Calculated properties

Q: What does r2SCAN+rVV10 give for tetragonal SrTiO3(001) with SrO termination, initially bare, after uptake of 14.9 HF/nm² (1.21 nm² cell) (remark: a rebuilt layer, which a real surface needn't reach)?
A: The mean QTAIM (Bader) atomic charge in the starting surface, surface Ti subsequently bonded to 1 added F is 2.32 e, the mean net atomic charge (Bader) after modification, surface Ti with 1 added F neighbours is 2.34 e, the average backbond length to O before the modification for surface Ti bound to 1 of the added F (intact backbonds only) is 1.957 Å and the mean Ti–O back-bond length after modification, intact back bonds of surface Ti bonded to 1 added F is 1.948 Å.

Task: estimate the r2SCAN+rVV10 result for a free-standing (100) film of 8 cation layers cut from tetragonal (P42/nmc) HfO2 (indexed on a 3.6 × 3.6 × 5.2 Å cell, with 4 H2O taken up on each face per 37 Å² cell) (remark: not checked against measurements; it may have no barrier to the lower form; only metastable).
Answer: formation energy relative to monoclinic P21/c bulk and gas-phase H2O at 0 K -22.6 meV per cation and excess energy over the most stable geometry identified for the same slab 13 meV per cation

Task: estimate the DLPNO-CCSD(T)/CBS//B3LYP-D4 plus ωB97M-V/SMD solvation result for Si–Si bond oxidation in SiH2F-SiH3 (Si cluster model) by aqueous ClO⁻ (3 further explicit waters, etchant at 1 mol/L, multistep oxidation) (remark: this method missed its lab check).
Answer: ΔGRC relative to isolated reactants (T = 25 °C) 43.2 kJ mol⁻¹, G(adduct intermediate) − G(separated reactants) at 25 °C -1.2 kJ mol⁻¹, Gibbs energy of the second transition state relative to the separated reactants (Si-O forms, Si-Si breaks and O-Cl breaks, 25 °C) 25.5 kJ/mol and ΔGPC relative to isolated reactants (T = 25 °C) -485.7 kJ mol⁻¹

Q: What does HISS give for the H interstitial next to a F substitutional on O in quartz (silica) [P3221, no. 154] (net spin 1 μB at charge +1 and 0 μB at charge 0) (remark: one charge is never the lowest (negative U); from an extrapolated curve; such values missed their lab check)?
A: The reorganization energy in charge state +1, from the optimized geometry of charge state 0 is 2.42 eV.

Task: estimate the r2SCAN + a Boltzmann size-effect model result for tetragonal LaCu2Si2 [I4/mmm, no. 139] (averaged over orientations, single crystal with fully diffuse surfaces) (remark: not checked against measurements; its bulk resistivity comes from a calculation that missed its lab check).
Answer: ρ_film (5 nm, 295 K) 27.1 micro-ohm cm, ρ_film (10 nm, 295 K) 20.2 micro-ohm cm, ρ_film (20 nm, 295 K) 16.4 micro-ohm cm and ρ_film (50 nm, 295 K) 14.2 micro-ohm cm

Task: estimate the harmonic transition-state theory on optB88-vdW//rev-vdW-DF2 result for the reaction Ru(Me-amd)2(CO)2* → Ru(Me-amd)2(CO)* + CO* on Ru(0001) precovered with 23.9 B per nm² (1.59 nm² cell, Me-amd: N,N'-dimethylacetamidinate) (remark: the same calculation in rev-vdW-DF2 missed its lab check on clean surfaces' barriers; the barrier may be too high, as the path starts above the reactants' lowest state; the surface itself rearranges; the search may have missed a lower arrangement of the layer; may be too fast, as any rise to the separated fragments isn't counted).
Answer: log₁₀ of the surface reaction probability per collision from the gas phase at 300 °C -9.8

Q: What does r2SCAN-D4/SMD//B3LYP-D4 give for the aqueous-phase hydrolysis of the Ge-Si linkage by H3O⁺ in the GeH(SiH3)2-SiH3 cluster representing SiGe (3 further explicit waters, etchant at 1 mol/L, an alternative to the lowest path found, dissociative path) (remark: this method missed its lab check; rough, as a constrained structure stands in for a saddle; ωB97M-V's barriers for Ge and SiGe are far above those from measured etch rates)?
A: The ΔG‡ at 25 °C (maximum rise in G from the reactants or any prior minimum) is 198.3 kJ mol⁻¹.

Q: What does DD-PBE0 on HSE06 geometries give for a S substitutional next to a Be substitutional in cubic C (carbon) [Fd-3m, no. 227] (charge -1, spin 1/2, about Cs symmetry, nucleus: C with 4 C at 1.53 to 1.56 Å, 2.48 Å from the atom with the most spin, mean of 2 alike)?
A: The isotropic HFCC for ¹³C is 44.6 MHz, the ¹³C anisotropic hyperfine parameter b (A∥ = a + 2b) is 0.66 MHz and the N↑ − N↓ in the atom's Voronoi cell is 0.023 electrons.

Task: estimate the rev-vdW-DF2 result for an ordered monolayer of the phosphonic acid C4H11O3P (R-PO(OH)2 → RPO3H* + ½ H2, R = butyl) on bare Pd(111) (5.09 molecules per nm², 1 per cell) (remark: this kind of calculation missed its lab check; r2SCAN+rVV10's magnetism here may be an artefact; such tilts were far too large).
Answer: cant angle of the chains from the surface normal 37 degrees

Q: What does HSE06-D3//r2SCAN+rVV10 give for SiHCl3 adsorbed on bare hexagonal La2O3(0001) (coverage 0.83 per nm², intact) (remark: not checked against measurements; at best metastable, as a reacted form is lower in r2SCAN+rVV10)?
A: The E_slab+ads − E_slab − E_ads,free is -1.95 eV.

Task: estimate the optB86b-vdW on r2SCAN geometries result for Fe migration by the interstitial mechanism in Mo3Si [Pm-3n] (remark: not checked against measurements).
Answer: activation energy for migration in three dimensions 0.92 eV and highest saddle-point energy along the Fe diffusion path relative to bulk Fe 5.38 eV

Q: What does r2SCAN give for a silicon monovacancy near the interface of Al2O3 with the (001) face of silicon (0.2 Å into the Si from interface 1, the upper (001) face of Si against Al2O3, at a site bonded to 2 O + 2 Si, Fermi level at the VBM of Si, against Si) (remark: one site in one model; includes a wider rearrangement of the stack; the carrier is trapped on other atoms nearby; its rebonding leaves an atom further out short of a bond; not checked against measurements)?
A: The ΔEf, charge state -2 is 3.47 eV.

Task: estimate the PBEsol with a finer k-mesh on r2SCAN+rVV10 geometries result for a shorted capacitor of tetragonal (P4mm) BaTiO3 (001) between VN(001) electrodes (16 cation planes thick, ending in TiO2 below and BaO above, rock-salt VN strained to fit the film, abrupt single-domain model, at the bottom electrode) (remark: the same calculation in r2SCAN+rVV10 missed its lab check; carriers spilled into the film in r2SCAN+rVV10, so barriers and fields reflect a pinned band edge, not the interface; includes any change in the interface's bonding).
Answer: ferroelectric modulation of the electron barrier height (polarisation away from minus towards the electrode) -0.07 eV

Task: estimate the harmonic transition-state theory on rev-vdW-DF2 result for the reaction Hf(N(CH3)2)3(Cp)* → Hf(cyclo[CCHCHCHCH])(N(CH3)2)3* + H* on Si-terminated HfSi(210) (axes b < c < a) (remark: this method missed its lab check on barriers; an adsorbate's ring lies on the surface, and has nearly left its metal).
Answer: log10 of the reverse rate constant in s⁻¹ at 300 °C, per site at unit coverages -3.1

Q: What does r2SCAN give for the H interstitial in wurtzite beryllium oxide [P63mc, no. 186] (net spin 1 μB at charge 0 and 0 μB at charge -1) (remark: one charge is never the lowest (negative U); such values missed their lab check)?
A: The emission bandwidth at 0 K for electron capture by a center of charge 0 is 1.10 eV and the spectral width of the emission at T = 0 K (h⁺ capture, initial q = -1) is 1.01 eV.

Task: estimate the PBEsol on r2SCAN+rVV10 geometries result for a polar Pca2_1 HfO2(001) slab between the (110) faces of two molybdenum electrodes shorted together (8 cation planes thick, bcc Mo strained to fit the film, abrupt single-domain model, polarization counted from cubic fluorite, with 1 O removed for each outermost cation at its top interface, polarized away from the top interface) (remark: the same calculation in HSE06 missed its lab check).
Answer: φBn at the interface where P points from the electrode into the film 1.40 eV, electron barrier height for polarization directed toward the interface 2.10 eV, depth of the valence-band maximum below the electrode Fermi level (P away from the interface) 3.02 eV and hole SBH at the interface on the head side of the polarization vector 2.32 eV

Task: estimate the HSE06//r2SCAN+rVV10 result for the reaction 1/2 H2(g) → H(surface) on H-terminated Ge(111) (one H per top Ge atom) with 6.4 H per nm² additionally adsorbed (1.25 nm² cell) (remark: r2SCAN+rVV10 missed its lab check on metals; a rebuilt layer, which a real surface needn't reach).
Answer: ΔEr averaged over coverage from 0 to this value 0.20 eV and mean reaction energy between 4.8 nm⁻² and this coverage 0.15 eV

Q: What does r2SCAN on HSE06 geometries give for the N self-interstitial next to a Sc substitutional on Ga in wurtzite gallium nitride [P63mc, no. 186] (charge +2, spin 1/2, about Cs symmetry, nucleus: Ga with 4 N at 1.89 to 2.04 Å, 2.04 Å from the atom with the most spin, mean of 2 alike)?
A: The ⁶⁹Ga quadrupole coupling constant is 65.1 MHz and the N↑ − N↓ in the atom's Voronoi cell is 0.034 electrons.

Q: What does RPBE//r2SCAN+rVV10 give for the reaction HF(g) → F(surface) + 1/2 H2(g) on F-covered GaAs(110) at a coverage of 11.8 F atoms/nm², starting from the clean surface (1.35 nm² cell) (remark: r2SCAN+rVV10 missed its lab check on metals; a rebuilt layer, which a real surface needn't reach)?
A: The ΔEr averaged over coverage from 0 to this value is -0.34 eV.

Task: estimate the r2SCAN+rVV10 result for a free-standing (112) slab of tetragonal (P42/nmc) Hf0.5Zr0.5O2 with 8 cation layers (indexed on a 3.6 × 3.6 × 5.2 Å cell, Hf and Zr in alternate planes, with 1 NH3 taken up on each face per 37 Å² cell) (remark: not checked against measurements; it may have no barrier to the lower form; only metastable).
Answer: in-plane polar displacement of cations relative to anions at the film centre (magnitude) 0.029 Å and magnitude of the out-of-plane cation off-centering relative to the anions at the slab center 0.007 Å

Q: What does HSE06 (partly with r2SCAN force constants) + T-matrix and Boltzmann transport give for a B substitutional on O in bixbyite indium oxide (charge +5, B relaxed off the site, like an interstitial beside a vacancy, no free-carrier scattering) (remark: the same calculation in r2SCAN missed its lab check on dopants that give free carriers; the defect's scattering is probably a little low)?
A: The defect density required to reduce the lattice thermal conductivity by 10% at 300 K is 1.5e+19 per cm³ and the defect density required to reduce the lattice thermal conductivity by 50% at 300 K is 2.7e+20 per cm³.

Q: What does ωB97X-D3(BJ) give for the gas-phase addition CrO2Cl2 + BCl3 → CrO(BCl2O)Cl3?
A: The molar entropy of the transition structure for elementary step 2 of 2 on the singlet PES relative to the separated reactants (298 K, 1 bar) is -172.1 J/(mol K) and the vibrational zero-point term in H(TS) − H(separated reactants) for elementary step 2 of 2 along the singlet route is 2.4 kJ mol⁻¹.

Q: What does HSE06 give for Si_Ge in a puckered GeS single layer without substrate (remark: not checked against measurements)?
A: The formation energy when neutral (from diamond-structure Si and diamond-structure Ge) is 0.25 eV.

Task: estimate the PBEsol on r2SCAN+rVV10 geometries result for a freestanding Hf0.5Zr0.5O2 membrane with (001) faces and 6 cation layers, derived from the antipolar orthorhombic Pbca polymorph (indexed on a 10.0 × 5.2 × 5.1 Å cell, Hf and Zr in alternate planes, bare, doped with 1 Ge for Hf per 53 Å² cell, dopants in the second cation layer) (remark: the same calculation in r2SCAN+rVV10 missed its lab check).
Answer: segregation energy of Ge from the film's middle, negative if favorable -0.637 eV per Ge